| compound | symmetry | theory | remark | electron-phonon coupling strength λ | λtr along the a axis | λtr (∥ b) | transport EPC constant λtr (c axis) | logarithmically averaged phonon energy ħω_log [meV] |
|---|---|---|---|---|---|---|---|---|
| LiRh3 | #44 | r²SCAN | not checked against measurements | 0.410 | 0.470 | 0.421 | 0.438 | 19.2 |